Simulation summary

pair of bare Ru(0001) and, as its reference, amorphous HfO₂ with 6.7 OH/nm², initial uptake of HfCl4 after the inhibitor pentanenitrile (100 Pa; a full layer wherever it stays), partial pressure of the precursor: 10 Pa; transition-state theory on rev-vdW-DF2//r²SCAN+rVV10 (no better than guessing on published processes) (remark: this method missed its lab check on sticking probabilities; first steps on ideal surfaces, not a film's selectivity; one patch of a glass that a learned potential made; this approach missed its lab check on selectivity; uptake on HfO2 may be too high; uptake on Ru(0001) may be too high); base-10 logarithm of the uptake rate on Ru(0001) relative to HfO₂ at 150 °C 0.0; base-10 logarithm of the uptake rate on Ru(0001) relative to HfO₂ at 250 °C 0.0
α-ThSi2-type LaGe₂ [I4₁/amd, No. 141], r2SCAN-relaxed structure; r²SCAN with spin–orbit coupling + Boltzmann transport with a constant relaxation time (remark: the same calculation in r2SCAN missed its lab check on Hall coefficients for a constant mean free path); ordinary low-field Hall coefficient R_H for B ∥ a at 295 K (negative for electrons) -2.00 ×10⁻¹⁰ m³/C; low-field ordinary Hall coeff. (295 K, B ∥ c, n-type negative) -7.64 ×10⁻¹⁰ m³/C; directional mean of the ordinary Hall coefficient for ω_cτ ≪ 1 at 295 K (R_H < 0 for electrons) -3.88 ×10⁻¹⁰ m³/C
pair of neutral Ir and Pt atoms in vacuum, lowest-energy state found, with respect to the isolated atoms; scalar-relativistic MP2 (remark: not checked against measurements); potential energy of interaction with the atoms 0.45 Å apart 7867.5 eV; potential energy of interaction with the atoms 0.5 Å apart 5478.7 eV; potential energy of interaction with the atoms 1 Å apart 318.2 eV
Si₄₆N₃₂C₂₆H₂₈ model of a-SiCN:H at 21 at% H, one Xe atom, site: bottleneck of one cell, ring atoms: 11 Si, 5 C, 6 N, center to nearest atom of undisturbed glass: 1.83 Å, closest contact: Xe–H 2.49 Å; PBE0-D3(BJ) on r²SCAN+rVV10 geometries (remark: not checked against measurements; the glass is a bond-switching model; counted from a lower form of the glass); diffusion activation energy E_D (maximum along the most favourable pathway through the glass, measured from the most stable site) 1.71 eV
In-Zn-O in the amorphous phase (In:Zn at. ratio 1:1), O atom (neighbours In at 2.07 Å (which has 4 O), Zn at 2.10 Å (5 O), In at 2.12 Å (5 O), In at 2.16 Å (5 O); 2.83 Å from the defect) with the most spin in its sphere at an O vacancy (charge +1; the missing O was bonded to 3 In; nearest metals In at 2.2 Å, In at 2.2 Å, In at 2.4 Å, Zn at 3.2 Å and Zn at 3.4 Å); HSE06 on r²SCAN geometries (remark: not checked against measurements; a learned potential made the glass; it may ionize in a larger cell; this form is never the stable one in HSE06); ¹⁷O a_iso -95.0 MHz; smallest-magnitude principal component of the oxygen-17 hyperfine interaction -78.0 MHz; ¹⁷O hyperfine tensor eigenvalue of second-largest magnitude -79.0 MHz; principal ¹⁷O HFCC (largest in magnitude) -128 MHz
gaseous Fe(C2H4)(CO)3, name: tricarbonyl(ethylene)iron; B2GP-PLYP-D3(BJ)//ωB97X-D3(BJ) (remark: a ground state's spin is unsure; spin-contaminated); E_el(S = 0) − E_el(S = 1) -1.22 eV
wurtzite GaN with Y on 8.33% of the cation sites, (0001) film at -1% biaxial strain, one quasi-random Ga44Y4N48 cell, single domain; r2SCAN meta-GGA (remark: the same calculation in r2SCAN+rVV10 missed its lab check); effective d33 of a film clamped by its substrate, along the film normal 2.59 pm/V
monoclinic (P21/c) HfO2 with Mg on 3.12% of the cation sites and compensating vacancies on 1.56% of the O sites, clamped to the polar phase's (111) plane at +2% biaxial strain, in its own lowest orientation, one quasi-random Hf31MgO63 cell; r²SCAN+rVV10; Q_Bader(Mg), mean 1.76 e; Q_Bader(Hf), mean 2.72 e; Q_Bader(O), mean -1.36 e
CH₃CHCH₂* dissociation to CH₂CHCH₂* + H* on O/Ir(211) with 3.7 O atoms/nm², in-plane cell area 1.09 nm²; harmonic transition-state theory on RPBE//rev-vdW-DF2 (remark: the barrier may be too high, as the path starts above the reactants' lowest state; any barrier to entering the layer is left out); log10 of the reactive sticking coefficient at 300 °C, neglecting site blocking by the layer -6.8
gaseous SiH2(SH)⁺, singlet, cation of: dihydrido(sulfanyl)silicon; ωB97X-D3(BJ); r(Si-H) (center to ligand) 1.466 Å; d(Si–S) 2.019 Å; H–Si–H angle 122 degrees; minimum H-Si-S angle 117 degrees; ∠(H–Si–S)_max 121 degrees
the aqueous equilibrium [In(H2O)6]³⁺ + C3H6NO2⁻ ⇌ [In(C3H6NO2)(H2O)4]²⁺ + 2 H2O, ligand, in any protonation state: L-alaninate; LC-ωPBE-D3(BJ)/SMD//B3LYP-D4 with no outer waters (remark: the same calculation in ωB97M-V/SMD missed its lab check; the method's mean absolute error on like measurements is 8.8 log units); decadic logarithm of the complexation constant at 25 °C 20.4
gas-phase dissociative ionization e⁻ + Ru(allyl)Br(CO)2 → RuBr(CO)2⁺ + allyl + 2 e⁻; r²SCAN-D4//ωB97X-D3(BJ) (remark: not checked against measurements); thermochemical threshold E_th(0 K) 10.93 eV
one Co atom on free-standing monolayer h-BN with a single B vacancy whose 3 rim atoms are replaced by O; rev-vdW-DF2 on r²SCAN+rVV10 geometries (remark: not checked against measurements; assumes that the spin changes freely); barrier to cross the sheet from its landing position 1.29 eV
the first transition state in the aqueous cleavage of the Ge-N bond of Ge(OH)3-NHGeH3 (a cluster model of germanium oxynitride) by HCl, 3 further explicit waters, etchant at 1 mol/L, its parts already together, associative path; at this point: Ge-Cl forms; ωB97M-V/SMD//B3LYP-D4; WBI of the Ge–N bond to the leaving group 0.61; IAO atomic charge at the Ge centre 1.67 e; partial charge on the leaving nitrogen from intrinsic atomic orbital analysis -0.86 e; Wiberg bond index of the forming Ge–Cl bond 0.23
perovskite cell of 4 SrTiO₃ units with 1 of its titanium atoms replaced by zirconium, (001)-oriented film under -3% biaxial strain, space group P4; DFT (PBEsol) (remark: not checked against measurements; for one orientation of the dopants); deformation energy vs. the unstressed lattice 62.0 meV per formula unit; average in-plane stress (tensile positive) -7.2 GPa
AlI on Al-terminated θ-CuAl₂(001); rev-vdW-DF2; closest Al(ads)–Cu(surf) contact 2.62 Å; minimum Al-Al bond length between adsorbate and surface 2.67 Å; closest I(ads)–Al(surf) contact 2.82 Å; Al–I bond distance in the adsorbate 2.80 Å